First-principles data

At the r2SCAN on r2SCAN+rVV10 geometries level, an N atom (in Cl3H5HfN3Ti; bonded to 2 H, Ti and Hf) of the adsorbed product of the step Hf-N-H* + TiCl4 → Hf-N-TiCl3* + HCl (earlier: HfCl4 binds at N-H and loses Cl as HCl, then NH3 replaces the grafted group's Cl with NH2, releasing HCl (three times)) on NH$_2$/NH-terminated β-Si$_3$N$_4$(0001) with 6.0 NH$_2$ nm⁻² and 6.0 NH nm⁻² (θ = 0.67 nm⁻²) (remark: the product may have lower forms) shows a N Bader charge (ground state) of -1.38 e, a Bader charge of N with the core hole (hole charge included) of -1.32 e and a gain in QTAIM electron population of the adsorbate due to the core hole (exaggerates the charge transfer) of 0.18.

At the r2SCAN on r2SCAN+rVV10 geometries level, an N atom (in CH6AlN2; bonded to H, N and Al; accepting an H bond from O) of the adsorbed product of the step O-AlMe2* + N2H4 → O-AlMe(NHNH2)* + CH4 (earlier: AlMe3 monomer binds at O-H and loses Me as CH4) on (101) surface of α-cristobalite SiO$_2$ with a single-silanol density of 4.9 nm⁻² (θ = 0.61 nm⁻²) (remark: the product may have lower forms) shows a N Bader charge (ground state) of -1.07 e, a Bader charge of N with the core hole (hole charge included) of -0.97 e and a gain in QTAIM electron population of the adsorbate due to the core hole (exaggerates the charge transfer) of 0.17.

At the r2SCAN on r2SCAN+rVV10 geometries level, a surface N atom (bonded to 2 H and Al, and to Ti of the adsorbate; 0.1 Å above the adsorbate-free surface's top heavy atom) beside the adsorbed product of the step N-H* + TiCl4 → N-TiCl3* + HCl on AlN(10-10), with one NH2 on each top Al and one H on each top N (coverage 1.08 per nm²) (remark: the product may have lower forms) shows a N Bader charge (ground state) of -1.58 e and a Bader charge of N with the core hole (hole charge included) of -1.39 e.

According to r2SCAN on r2SCAN+rVV10 geometries, an N atom (in C6H18HfN3; bonded to 2 C and Hf, and to Ti of the surface; one of 2 alike) of reacted Hf(NMe2)4 (split into C6H18HfN3 (on O and Ti) and C2H6N (on Ti)) on clean rutile-TiO$_2$(110) slab (θ = 0.87 nm⁻²) (remark: other products may be lower) has a N Bader charge (ground state) of -1.30 e, a Bader charge of N with the core hole (hole charge included) of -1.21 e, a gain in QTAIM electron population of the adsorbate due to the core hole (exaggerates the charge transfer) of 0.28 and a difference between the highest and lowest initial-state N 1s shifts of like atoms of 0.06 eV.